Relaxed structures from a DFT study of these cases:
- C on O's site with added H near the interface of amorphous Al2O3 on bixbyite In2O3(001)
- C on O's site near the interface of amorphous Al2O3 on bixbyite In2O3(001)

They can include metastable forms and reference structures, such as a clean host or a free molecule. Learned potentials proposed many of the starting structures, and made any amorphous part.

A periodic cell (Al44CHIn48O137, charge +4, net moment 1 μB), relaxed in r2SCAN:
231
Lattice="10.1571 0 0 0 10.1571 0 0 0 26.5713" pbc="T T T"
O 2.016 4.395 0.028
O 6.694 4.109 0.065
O 3.917 9.336 0.301
In 0.072 4.947 1.028
In 2.649 7.751 0.975
In 0.202 9.77 1.06
In 2.739 2.637 1.233
In 7.933 2.682 1.175
In 5.324 5.383 1.182
In 7.614 7.71 1.171
In 5.283 0.477 1.28
O 1.254 6.353 2.04
O 9.322 1.206 2.062
O 4.21 3.949 2.148
O 6.337 9.062 2.139
O 4.005 6.729 2.291
O 1.723 9.114 2.402
O 1.392 3.607 2.531
O 8.796 4.132 2.479
O 6.771 6.274 2.491
O 9.1 8.61 2.457
O 3.692 1.246 2.554
O 6.527 1.703 2.586
In 7.855 0.089 3.335
In 2.694 5.187 3.295
In 0.509 7.711 3.632
In 4.947 2.634 3.749
In 10.022 2.665 3.662
In 5.528 7.704 3.658
In 2.682 0.104 4.003
In 7.807 5.205 4.041
O 4.024 8.683 4.733
O 8.783 1.255 4.837
O 1.388 1.698 4.789
O 6.466 3.652 4.792
O 1.748 6.326 4.824
O 9.129 6.783 4.769
O 6.809 9.159 4.834
O 3.685 4.1 4.861
O 9.24 4.011 5.226
O 6.347 6.412 5.215
O 1.269 9.084 5.187
O 4.119 1.306 5.26
In 0.195 0.487 6.193
In 2.715 2.678 6.207
In 7.808 2.685 6.194
In 5.247 4.875 6.204
In 0.175 5.566 6.197
In 2.692 7.757 6.191
In 7.785 7.756 6.179
In 5.254 9.944 6.185
O 6.361 1.353 7.144
O 9.228 9.102 7.138
O 1.297 4.034 7.169
O 4.121 6.413 7.154
O 6.829 4.122 7.527
O 8.76 6.349 7.526
O 3.667 9.187 7.524
O 1.747 1.274 7.572
O 9.159 1.728 7.594
O 4.046 3.64 7.647
O 1.364 6.809 7.622
O 6.45 8.738 7.595
In 7.814 0.157 8.304
In 2.706 5.228 8.379
In 0.507 2.717 8.73
In 5.611 2.726 8.726
In 4.913 7.753 8.687
In 9.971 7.774 8.724
In 2.714 0.167 9.086
In 7.789 5.247 9.063
O 6.934 1.341 9.839
O 6.449 6.823 9.831
O 9.136 3.676 9.868
O 1.725 4.158 9.948
O 3.679 6.346 9.921
O 1.342 8.772 9.886
O 8.72 9.216 9.899
O 4.081 1.721 9.987
O 1.286 1.389 10.345
O 6.369 4.07 10.293
O 9.219 6.444 10.3
O 4.142 9.126 10.26
In 5.469 0.436 11.025
In 2.715 7.738 11.187
In 0.042 10.059 11.211
In 2.687 2.771 11.285
In 7.784 2.768 11.291
In 0.149 4.909 11.283
In 5.278 5.621 11.277
In 7.784 7.758 11.28
O 4.13 4.073 12.203
O 6.351 9.129 12.193
O 1.23 6.503 12.316
O 9.152 1.41 12.376
O 6.321 1.779 12.553
O 6.792 6.396 12.627
O 9.185 8.767 12.625
C 1.867 9.355 12.619
O 1.364 3.716 12.733
O 8.741 4.173 12.651
O 4.022 6.898 12.668
H 3.902 0.714 12.859
O 3.388 1.489 13.122
In 7.701 0.141 13.416
In 2.687 5.358 13.436
In 4.977 2.9 13.826
In 9.971 2.832 13.919
In 0.357 7.657 13.933
In 5.465 7.787 13.943
In 7.845 5.363 14.181
In 2.37 0.18 14.633
O 3.8 4.369 14.855
O 6.905 9.04 14.875
O 8.824 7.029 14.957
O 4.098 9.163 14.982
O 6.697 3.647 15.062
O 8.566 1.198 15.191
O 5.674 1.39 15.203
O 0.953 1.667 15.245
O 1.894 6.567 15.151
O 0.723 9.244 15.242
O 6.033 6.189 15.277
O 9.326 4.233 15.372
Al 7.165 2.067 15.796
Al 7.911 8.158 15.968
Al 4.723 0.243 16.092
Al 9.925 0.342 16.152
Al 6.019 4.78 16.282
O 3.222 1.17 16.415
Al 3.165 4.801 16.423
O 1.599 3.987 16.515
Al 10.149 4.783 16.808
Al 1.715 7.138 16.823
Al 1.798 2.173 16.86
O 9.021 9.128 16.984
O 4.664 4.014 17.177
O 0.121 6.491 17.327
O 6.964 7.63 17.346
O 7.46 4.892 17.398
O 5.628 10.01 17.512
O 0.496 1.15 17.627
O 7.28 2.123 17.553
O 3.055 6.164 17.58
O 1.427 8.549 17.884
Al 9.799 8.154 18.336
O 9.751 3.956 18.421
Al 7.419 6.332 18.4
Al 7.983 3.494 18.466
Al 5.832 8.461 18.467
O 2.387 2.841 18.56
Al 4.132 3.192 18.648
Al 6.514 0.877 18.71
O 4.146 8.217 18.901
O 5.891 6.484 19.239
Al 2.534 8.766 19.234
Al 0.682 0.734 19.348
Al 3.818 6.423 19.322
O 4.975 1.8 19.395
O 8.714 6.981 19.439
Al 1.054 3.602 19.524
O 6.802 9.433 19.573
O 6.864 3.942 19.729
O 4.169 4.576 19.724
O 9.733 9.5 19.653
O 2.387 0.274 19.763
O 7.692 1.476 20.015
O 2.149 7.251 20.058
O 0.262 2.197 20.286
Al 5.867 5.285 20.627
O 1.79 4.721 20.684
Al 8.202 9.874 20.659
Al 3.908 0.988 20.773
Al 6.483 2.569 20.924
O 4.349 6.365 21.198
Al 8.447 6.822 21.241
Al 1.487 6.343 21.412
O 3.058 2.405 21.541
Al 3.588 4.201 21.484
O 5.542 1.2 21.723
Al 9.295 2.308 21.7
O 5.401 3.926 21.8
O 7.171 5.758 21.763
O 7.858 8.421 21.796
O 3.692 9.496 21.764
O 9.941 6.157 21.948
O 9.125 0.562 22.055
O 7.766 3.026 22.082
Al 3.954 7.746 22.188
O 0.198 3.389 22.68
O 2.312 7.297 22.72
O 1.453 0.953 23.048
Al 1.893 2.795 22.95
Al 6.821 4.219 23.095
O 2.839 4.419 23.088
Al 2.906 10.138 23.198
Al 6.966 8.338 23.342
Al 10.106 0.051 23.423
Al 9.867 4.992 23.389
Al 5.702 1.163 23.458
O 5.216 7.839 23.483
O 0.055 8.537 23.945
O 6.886 10.032 24.005
O 4.088 0.885 24.131
O 6.178 2.702 24.133
O 8.306 4.713 24.135
O 5.887 5.339 24.268
O 0.871 5.818 24.474
O 7.857 7.327 24.458
Al 1.697 7.605 24.465
O 2.544 9.21 24.603
O 9.462 1.028 24.817
O 1.717 3.041 24.776
Al 2.526 4.843 24.845
Al 4.925 6.707 24.875
O 3.183 6.631 25.241
Al 7.88 0.385 25.398
Al 7.417 5.692 25.372
Al 9.382 7.762 25.39
Al 0.467 2.15 25.622
O 4.292 4.354 25.582
Al 3.244 0.352 25.733
Al 5.532 2.988 25.736
O 6.023 6.802 26.315
O 0.88 7.997 26.278
O 8.559 9.159 26.321
O 6.846 1.352 26.417
O 1.606 1.045 26.547
O 4.254 1.863 26.478
O 8.79 6.316 26.537
O 9.642 3.207 26.569

A periodic cell (Al44CHIn48O137, charge +2, net moment 1 μB), relaxed in r2SCAN:
231
Lattice="10.1571 0 0 0 10.1571 0 0 0 26.5713" pbc="T T T"
O 6.522 4.069 0.088
O 1.982 4.543 0.262
O 3.893 9.481 0.334
In 2.695 7.78 0.921
In 0.099 4.988 1.045
In 0.226 9.839 1.033
In 7.894 2.717 1.077
In 7.604 7.772 1.119
In 5.306 0.588 1.218
In 2.716 2.807 1.207
In 5.353 5.454 1.239
O 9.331 1.259 2.058
O 1.217 6.456 2.121
O 6.314 9.115 2.118
O 4.214 4.055 2.204
O 4.016 6.823 2.339
O 8.756 4.156 2.447
O 9.085 8.68 2.445
O 1.738 9.188 2.393
O 3.681 1.357 2.524
O 6.796 6.363 2.506
O 6.521 1.767 2.592
O 1.394 3.656 2.662
In 7.84 0.148 3.271
In 2.665 5.272 3.281
In 9.985 2.7 3.624
In 0.504 7.793 3.604
In 5.522 7.788 3.648
In 4.933 2.693 3.714
In 2.672 0.187 3.952
In 7.812 5.253 4.007
O 8.746 1.3 4.829
O 1.357 1.735 4.786
O 6.455 3.705 4.779
O 9.132 6.841 4.757
O 4.026 8.768 4.803
O 6.807 9.233 4.821
O 3.671 4.163 4.873
O 1.752 6.393 4.87
O 9.222 4.065 5.224
O 6.345 6.472 5.218
O 1.269 9.146 5.192
O 4.105 1.367 5.265
In 7.804 7.823 6.129
In 0.152 0.54 6.153
In 2.688 2.749 6.161
In 7.789 2.734 6.162
In 5.243 4.905 6.16
In 0.166 5.631 6.161
In 2.665 7.835 6.189
In 5.254 10.013 6.166
O 4.105 6.446 7.102
O 6.348 1.399 7.151
O 1.281 4.114 7.159
O 9.216 9.164 7.152
O 1.699 1.342 7.516
O 6.805 4.16 7.521
O 8.758 6.403 7.521
O 9.109 1.781 7.596
O 6.461 8.785 7.554
O 4.017 3.699 7.664
O 1.37 6.898 7.652
O 3.705 9.202 7.735
In 7.769 0.219 8.326
In 2.7 5.309 8.35
In 5.004 7.68 8.556
In 5.589 2.741 8.707
In 0.459 2.811 8.663
In 9.958 7.823 8.717
In 2.59 0.266 9.048
In 7.784 5.277 9.038
O 6.455 6.859 9.832
O 6.851 1.353 9.912
O 4.046 1.644 9.865
O 9.116 3.728 9.857
O 1.72 4.295 9.934
O 3.71 6.534 9.902
O 8.691 9.238 9.874
O 1.349 8.86 9.992
O 1.207 1.511 10.265
O 6.341 4.105 10.28
O 9.215 6.492 10.306
In 10.108 0.003 11.126
In 2.71 2.889 11.171
In 5.328 0.62 11.273
In 7.764 2.801 11.283
In 0.115 4.941 11.289
In 5.277 5.657 11.291
In 2.616 7.694 11.257
In 7.79 7.797 11.292
O 3.485 9.591 11.74
O 6.371 9.186 12.123
H 1.834 0.56 12.195
O 4.154 4.097 12.207
O 9.152 1.432 12.374
O 1.202 6.545 12.359
C 2.822 0.303 12.624
O 3.564 1.505 12.641
O 8.731 4.179 12.637
O 6.784 6.432 12.637
O 9.292 8.802 12.615
O 6.401 1.858 12.663
O 1.35 3.734 12.692
O 3.989 6.865 12.7
In 7.725 0.113 13.418
In 2.683 5.317 13.461
In 4.92 2.811 13.878
In 10.016 2.787 13.914
In 0.247 7.531 13.995
In 5.445 7.715 14.007
In 7.766 5.269 14.175
In 2.431 10.023 14.694
O 3.685 4.201 14.863
O 6.922 8.978 14.857
O 8.715 6.947 14.966
O 6.657 3.536 15.12
O 1.862 6.494 15.138
O 8.547 1.114 15.208
O 5.618 1.241 15.23
O 0.956 1.517 15.194
O 4.128 8.859 15.25
O 9.292 4.171 15.316
O 5.964 6.043 15.258
O 0.708 9.088 15.274
Al 7.114 1.943 15.809
Al 7.89 8.117 16.012
Al 9.933 0.256 16.135
Al 4.727 0.072 16.189
Al 6.037 4.7 16.345
O 3.209 1.009 16.393
O 1.529 3.852 16.455
Al 3.112 4.645 16.457
Al 1.801 2.046 16.796
Al 10.101 4.691 16.768
Al 1.663 7.042 16.822
O 9.021 9.07 17.009
O 4.655 3.924 17.163
O 0.054 6.405 17.252
O 7.477 4.816 17.429
O 6.971 7.522 17.36
O 0.523 1.049 17.605
O 7.238 2.01 17.562
O 2.882 5.974 17.622
O 5.599 9.848 17.621
O 1.449 8.419 17.945
O 9.723 3.845 18.355
Al 7.582 6.28 18.426
Al 9.83 8.135 18.388
O 2.426 2.764 18.472
Al 7.968 3.372 18.475
Al 5.83 8.237 18.619
Al 4.164 3.106 18.653
Al 6.506 0.754 18.759
O 4.105 7.927 18.942
Al 0.73 0.682 19.343
Al 2.571 8.677 19.313
O 4.982 1.713 19.402
Al 1.071 3.564 19.398
Al 3.356 6.169 19.449
O 6.189 6.539 19.415
O 8.877 6.942 19.461
O 6.809 9.347 19.64
O 2.437 0.221 19.749
O 6.877 3.856 19.735
O 4.27 4.511 19.687
O 9.751 9.488 19.656
O 7.713 1.42 20.019
O 0.312 2.171 20.232
O 1.86 4.872 20.247
O 2.074 7.296 20.269
Al 5.947 5.277 20.626
Al 8.23 9.797 20.698
Al 3.942 0.958 20.806
Al 6.507 2.529 20.957
O 4.278 6.248 21.212
Al 8.569 6.763 21.278
O 3.113 2.447 21.515
Al 3.714 4.203 21.466
Al 9.3 2.253 21.637
Al 1.654 6.152 21.645
O 7.32 5.643 21.738
O 5.558 1.191 21.753
O 5.459 3.919 21.821
O 7.904 8.345 21.825
O 3.74 9.479 21.774
O 9.166 0.517 22.035
O 10.052 6.094 22.012
O 7.783 2.934 22.114
Al 3.996 7.705 22.207
O 0.171 3.382 22.551
O 2.508 4.66 22.698
Al 1.85 2.838 22.839
O 1.494 0.958 22.934
O 2.397 7.345 22.851
Al 6.954 4.219 23.107
Al 2.934 10.137 23.208
Al 0.018 0.053 23.411
Al 9.957 4.95 23.427
Al 6.952 8.276 23.368
Al 5.741 1.167 23.502
O 5.225 7.729 23.492
O 0.114 8.548 23.948
O 6.911 10.005 23.992
O 4.109 0.913 24.118
O 6.182 2.718 24.165
O 8.437 4.649 24.188
O 6.131 5.386 24.167
O 7.957 7.347 24.447
Al 1.758 7.698 24.538
O 1.709 3.132 24.615
O 0.867 5.865 24.566
O 2.49 9.349 24.663
O 9.515 1.05 24.781
Al 4.844 6.364 24.886
Al 2.349 4.87 25.144
O 4.128 4.595 25.307
Al 7.488 5.764 25.288
Al 7.944 0.354 25.371
O 3.147 6.817 25.436
Al 9.454 7.758 25.393
Al 0.492 2.25 25.568
Al 5.292 3.287 25.567
Al 3.238 0.48 25.745
O 6.025 6.753 26.284
O 0.884 8.069 26.321
O 8.622 9.146 26.296
O 4.244 2.022 26.421
O 1.613 1.172 26.528
O 6.964 1.189 26.504
O 9.621 3.241 26.538
O 8.801 6.337 26.551

A periodic cell (Al44CHIn48O137, charge +3), relaxed in r2SCAN:
231
Lattice="10.1571 0 0 0 10.1571 0 0 0 26.5713" pbc="T T T"
O 6.525 4.066 0.094
O 1.991 4.551 0.271
O 3.896 9.485 0.339
In 2.702 7.782 0.914
In 0.101 4.995 1.029
In 0.233 9.84 1.028
In 7.901 2.719 1.072
In 7.603 7.774 1.113
In 5.313 0.59 1.215
In 2.723 2.806 1.202
In 5.355 5.453 1.232
O 9.338 1.258 2.062
O 1.217 6.455 2.121
O 6.317 9.117 2.127
O 4.22 4.057 2.21
O 4.019 6.826 2.343
O 8.767 4.157 2.447
O 9.086 8.679 2.448
O 1.742 9.188 2.404
O 3.691 1.357 2.533
O 6.796 6.365 2.51
O 6.529 1.767 2.599
O 1.411 3.647 2.67
In 7.846 0.146 3.264
In 2.668 5.273 3.266
In 9.993 2.698 3.611
In 0.506 7.792 3.596
In 5.526 7.788 3.643
In 4.941 2.694 3.71
In 2.683 0.187 3.951
In 7.819 5.254 3.998
O 8.753 1.297 4.828
O 1.365 1.736 4.794
O 6.461 3.708 4.784
O 9.137 6.84 4.763
O 4.041 8.768 4.824
O 6.817 9.234 4.834
O 3.677 4.17 4.878
O 1.757 6.388 4.867
O 9.228 4.063 5.222
O 6.346 6.478 5.226
O 1.284 9.146 5.202
O 4.114 1.372 5.284
In 0.159 0.54 6.136
In 5.246 4.91 6.149
In 7.806 7.819 6.131
In 7.803 2.732 6.15
In 2.691 2.763 6.152
In 0.171 5.624 6.154
In 2.669 7.824 6.177
In 5.277 10.019 6.169
O 4.101 6.443 7.115
O 9.233 9.159 7.146
O 6.378 1.395 7.157
O 1.283 4.11 7.17
O 1.705 1.355 7.527
O 6.817 4.171 7.513
O 8.76 6.405 7.525
O 9.135 1.78 7.588
O 1.367 6.886 7.636
O 6.476 8.787 7.59
O 4.02 3.71 7.679
O 3.734 9.214 7.747
In 7.831 0.207 8.326
In 2.691 5.319 8.357
In 4.99 7.676 8.555
In 0.482 2.779 8.675
In 5.614 2.765 8.676
In 9.966 7.822 8.714
In 2.59 0.262 9.024
In 7.786 5.281 9.035
O 9.133 3.711 9.839
O 6.424 6.847 9.823
O 6.928 1.402 9.858
O 4.077 1.63 9.864
O 1.728 4.256 9.921
O 3.659 6.59 9.935
O 1.424 8.826 9.892
O 8.772 9.252 9.908
O 1.271 1.434 10.348
O 6.346 4.108 10.284
O 9.199 6.478 10.298
In 5.46 0.682 11.171
In 2.702 2.86 11.165
In 7.817 2.796 11.275
In 0.105 4.899 11.272
In 5.227 5.657 11.28
In 2.502 7.705 11.349
In 7.741 7.793 11.265
In 0.081 10.018 11.294
O 3.535 9.683 11.761
O 6.305 9.203 12.063
O 4.13 4.068 12.195
O 9.169 1.379 12.374
O 1.137 6.406 12.354
H 1.327 8.97 12.498
O 6.431 1.887 12.641
O 8.732 4.173 12.628
O 6.727 6.418 12.628
O 9.075 8.731 12.648
C 3.227 0.277 12.742
O 3.715 1.47 12.686
O 1.359 3.644 12.682
O 3.927 6.856 12.706
In 7.679 0.091 13.423
In 2.62 5.284 13.488
In 9.989 2.757 13.905
In 4.997 2.895 13.89
In 0.227 7.569 13.934
In 5.4 7.668 14.03
In 7.777 5.286 14.168
In 2.343 10.053 14.691
O 3.686 4.209 14.864
O 6.865 8.956 14.857
O 8.718 6.952 14.957
O 6.681 3.546 15.126
O 1.828 6.553 15.094
O 8.529 1.105 15.198
O 5.617 1.256 15.193
O 0.944 1.523 15.189
O 4.077 8.907 15.167
O 0.636 9.126 15.229
O 9.294 4.166 15.293
O 5.955 6.02 15.256
Al 7.11 1.939 15.811
Al 7.876 8.11 16.001
Al 4.715 0.083 16.15
Al 9.896 0.257 16.15
O 3.199 1.022 16.36
O 1.525 3.852 16.426
Al 6.062 4.702 16.373
Al 3.128 4.601 16.483
Al 1.792 2.05 16.797
Al 10.086 4.675 16.762
Al 1.648 7.013 16.806
O 8.997 9.066 17.009
O 4.678 3.901 17.162
O 0.044 6.384 17.245
O 6.962 7.498 17.344
O 7.505 4.805 17.435
O 0.515 1.049 17.602
O 7.23 2.006 17.554
O 2.883 5.959 17.599
O 5.591 9.842 17.581
O 1.442 8.409 17.912
O 9.73 3.822 18.347
Al 7.591 6.275 18.428
Al 9.826 8.133 18.384
O 2.431 2.779 18.451
Al 7.976 3.344 18.495
Al 5.825 8.227 18.601
Al 6.492 0.745 18.742
Al 4.173 3.097 18.662
O 4.1 7.918 18.913
Al 0.726 0.681 19.346
Al 2.567 8.673 19.285
O 4.974 1.693 19.389
Al 1.074 3.564 19.399
Al 3.353 6.166 19.443
O 6.189 6.535 19.406
O 8.881 6.944 19.459
O 6.803 9.344 19.617
O 9.748 9.487 19.645
O 2.434 0.216 19.731
O 6.869 3.854 19.73
O 4.27 4.51 19.682
O 7.708 1.424 19.994
O 0.318 2.172 20.234
O 1.862 4.878 20.238
O 2.07 7.299 20.251
Al 5.949 5.28 20.625
Al 8.225 9.8 20.685
Al 3.944 0.951 20.804
Al 6.515 2.529 20.957
O 4.278 6.253 21.202
Al 8.572 6.768 21.279
O 3.117 2.445 21.506
Al 3.72 4.202 21.465
Al 9.316 2.257 21.649
Al 1.657 6.158 21.636
O 5.565 1.192 21.747
O 7.324 5.645 21.733
O 5.464 3.92 21.82
O 7.899 8.35 21.815
O 3.742 9.482 21.771
O 9.168 0.518 22.026
O 10.057 6.099 22.01
O 7.793 2.936 22.107
Al 4.001 7.708 22.203
O 0.182 3.386 22.557
O 2.515 4.661 22.694
Al 1.861 2.841 22.842
O 2.4 7.348 22.843
O 1.496 0.961 22.934
Al 6.962 4.221 23.104
Al 2.936 10.139 23.206
Al 0.018 0.053 23.405
Al 9.966 4.956 23.426
Al 6.954 8.281 23.363
Al 5.744 1.169 23.498
O 5.228 7.729 23.489
O 0.121 8.55 23.947
O 6.913 10.008 23.991
O 4.112 0.919 24.116
O 6.191 2.719 24.163
O 8.444 4.654 24.185
O 6.136 5.386 24.168
O 7.961 7.354 24.444
Al 1.764 7.698 24.531
O 1.721 3.135 24.62
O 0.875 5.87 24.57
O 2.498 9.348 24.662
O 9.518 1.051 24.777
Al 4.85 6.369 24.883
Al 2.357 4.874 25.149
O 4.136 4.6 25.319
Al 7.496 5.771 25.28
Al 7.948 0.356 25.368
O 3.152 6.821 25.436
Al 9.459 7.763 25.391
Al 0.498 2.248 25.563
Al 5.3 3.288 25.565
Al 3.244 0.479 25.742
O 6.032 6.758 26.286
O 0.888 8.075 26.327
O 8.626 9.149 26.298
O 4.251 2.022 26.424
O 1.618 1.173 26.53
O 6.972 1.187 26.509
O 9.63 3.24 26.539
O 8.805 6.341 26.549

A periodic cell (Al44CHIn48O137, charge +2, net moment 1 μB), relaxed in r2SCAN:
231
Lattice="10.1571 0 0 0 10.1571 0 0 0 26.5713" pbc="T T T"
O 6.622 4.043 0.085
O 1.993 4.545 0.199
O 3.902 9.406 0.32
In 2.678 7.719 0.906
In 0.124 4.95 1.01
In 7.915 2.677 1.119
In 7.614 7.716 1.123
In 0.233 9.788 1.052
In 5.298 0.534 1.234
In 2.743 2.806 1.159
In 5.324 5.395 1.163
O 9.342 1.215 2.08
O 1.212 6.414 2.125
O 6.335 9.077 2.116
O 4.233 4.008 2.202
O 4.014 6.767 2.292
O 9.09 8.63 2.449
O 1.746 9.133 2.391
O 3.683 1.33 2.507
O 8.792 4.13 2.46
O 6.78 6.301 2.483
O 6.53 1.721 2.608
O 1.417 3.616 2.632
In 7.856 0.109 3.288
In 2.676 5.234 3.271
In 10.015 2.676 3.631
In 5.53 7.736 3.615
In 0.512 7.753 3.615
In 4.945 2.67 3.715
In 2.685 0.155 3.933
In 7.822 5.228 4.001
O 4.04 8.732 4.722
O 8.774 1.27 4.841
O 1.38 1.712 4.799
O 6.467 3.687 4.79
O 9.137 6.815 4.778
O 6.824 9.194 4.828
O 3.684 4.152 4.873
O 1.765 6.357 4.873
O 4.123 1.343 5.246
O 9.242 4.043 5.23
O 6.36 6.452 5.206
O 1.28 9.119 5.181
In 5.264 9.977 6.14
In 0.189 0.512 6.167
In 2.717 2.717 6.165
In 7.81 2.712 6.16
In 5.254 4.915 6.169
In 0.183 5.609 6.175
In 2.705 7.806 6.163
In 7.797 7.793 6.156
O 6.367 1.381 7.137
O 1.302 4.084 7.162
O 4.147 6.468 7.15
O 9.238 9.139 7.162
O 6.84 4.155 7.524
O 8.784 6.393 7.541
O 3.681 9.22 7.522
O 1.74 1.312 7.554
O 9.142 1.76 7.602
O 4.054 3.688 7.628
O 6.463 8.774 7.584
O 1.393 6.881 7.666
In 7.793 0.196 8.311
In 2.733 5.277 8.33
In 5.629 2.748 8.689
In 0.501 2.765 8.682
In 4.942 7.799 8.675
In 9.988 7.818 8.735
In 2.733 0.213 9.044
In 7.802 5.28 9.046
O 6.476 6.863 9.838
O 6.896 1.348 9.885
O 4.079 1.769 9.85
O 9.152 3.716 9.866
O 1.723 4.252 9.92
O 3.735 6.34 9.913
O 8.731 9.254 9.895
O 1.359 8.835 10.034
O 1.279 1.462 10.297
O 6.389 4.098 10.288
O 9.234 6.487 10.321
O 4.145 9.152 10.266
In 5.362 0.533 11.148
In 0.019 0 11.164
In 2.737 2.872 11.159
In 2.773 7.722 11.154
In 7.803 2.79 11.275
In 0.164 4.95 11.279
In 5.323 5.645 11.276
In 7.797 7.808 11.284
H 2.47 10.045 11.796
O 4.169 4.096 12.211
O 6.385 9.177 12.191
O 1.283 6.585 12.318
O 9.191 1.44 12.385
O 3.679 1.346 12.542
O 6.419 1.841 12.609
O 8.783 4.188 12.648
O 6.813 6.424 12.644
O 9.301 8.803 12.607
C 2.728 0.383 12.733
O 1.407 3.748 12.703
O 4.031 6.934 12.682
In 7.742 0.14 13.41
In 2.723 5.368 13.45
In 4.965 2.834 13.81
In 10.049 2.818 13.917
In 0.288 7.56 13.959
In 5.479 7.765 14
In 7.814 5.293 14.182
In 2.363 10.117 14.75
O 3.744 4.247 14.853
O 6.943 9.013 14.868
O 8.768 6.967 14.972
O 6.687 3.571 15.085
O 1.878 6.562 15.122
O 8.542 1.145 15.203
O 5.611 1.313 15.196
O 4.11 8.95 15.209
O 0.628 9.174 15.205
O 0.935 1.603 15.282
O 5.992 6.081 15.265
O 9.345 4.202 15.351
Al 7.12 1.981 15.797
Al 7.923 8.139 15.991
Al 4.716 0.155 16.149
Al 9.909 0.307 16.159
Al 6.049 4.708 16.321
O 3.203 1.072 16.436
O 1.592 3.923 16.51
Al 3.186 4.677 16.456
Al 10.144 4.719 16.817
Al 1.74 7.057 16.829
Al 1.787 2.104 16.874
O 9.02 9.093 17.018
O 4.688 3.921 17.187
O 0.137 6.428 17.31
O 6.972 7.558 17.333
O 7.499 4.832 17.408
O 7.272 2.064 17.547
O 5.678 9.953 17.527
O 3.071 6.074 17.564
O 0.499 1.081 17.651
O 1.453 8.487 17.866
O 9.764 3.89 18.423
Al 7.463 6.28 18.409
Al 9.825 8.119 18.352
O 2.407 2.803 18.549
Al 8 3.407 18.486
Al 5.861 8.388 18.485
Al 6.528 0.821 18.735
Al 4.154 3.137 18.692
O 4.162 8.153 18.866
O 5.928 6.443 19.232
Al 2.561 8.72 19.229
Al 3.822 6.372 19.342
Al 0.701 0.682 19.38
O 4.977 1.721 19.394
O 8.757 6.956 19.426
Al 1.083 3.561 19.543
O 6.823 9.377 19.589
O 6.857 3.872 19.711
O 4.199 4.54 19.731
O 9.757 9.448 19.672
O 2.408 0.223 19.762
O 7.709 1.435 20
O 2.173 7.204 20.041
O 0.283 2.154 20.284
Al 5.908 5.25 20.631
O 1.826 4.702 20.655
Al 8.215 9.829 20.692
Al 3.954 0.949 20.81
Al 6.524 2.536 20.956
O 4.384 6.346 21.189
Al 8.509 6.808 21.252
Al 1.558 6.31 21.437
O 3.107 2.391 21.527
Al 3.639 4.176 21.529
O 5.588 1.178 21.748
Al 9.36 2.269 21.735
O 7.274 5.686 21.675
O 5.451 3.9 21.802
O 7.857 8.38 21.811
O 3.747 9.466 21.768
O 10.009 6.151 21.942
O 9.149 0.522 22.053
O 7.819 2.974 22.088
Al 4.021 7.71 22.238
O 0.258 3.388 22.63
O 2.362 7.299 22.72
O 1.478 0.915 22.941
Al 1.937 2.779 22.965
Al 6.931 4.202 23.105
O 2.847 4.433 23.097
Al 2.927 10.119 23.194
Al 0.005 0.017 23.419
Al 9.961 4.978 23.385
Al 6.944 8.282 23.382
Al 5.729 1.151 23.503
O 5.226 7.742 23.528
O 0.119 8.507 23.925
O 6.902 10 24.009
O 4.093 0.896 24.109
O 8.434 4.663 24.133
O 6.119 5.376 24.145
O 6.184 2.705 24.156
O 7.965 7.334 24.426
O 0.902 5.829 24.492
Al 1.755 7.615 24.478
O 2.52 9.265 24.618
O 1.753 2.978 24.728
O 9.504 1.004 24.789
Al 4.875 6.357 24.906
Al 2.459 4.781 25.04
Al 7.497 5.743 25.276
O 3.162 6.747 25.316
Al 7.935 0.327 25.395
Al 9.46 7.734 25.388
Al 0.487 2.164 25.616
Al 5.368 3.218 25.631
O 4.25 4.592 25.583
Al 3.234 0.408 25.742
O 6.071 6.747 26.274
O 0.902 8.013 26.292
O 8.629 9.115 26.303
O 4.265 1.951 26.421
O 6.951 1.18 26.509
O 8.823 6.306 26.523
O 1.607 1.067 26.556
O 9.624 3.183 26.555
